First-principles data

Mg2 Sr3 Zn7 (R-3m) by DFT (r2SCAN) → resistivity times mean free path along worst axis 20.4 ×10⁻¹⁶ Ω m²
La1 Rh1 Se1 (P3m1) by DFT (r2SCAN) → resistivity times mean free path along worst axis 180 ×10⁻¹⁶ Ω m²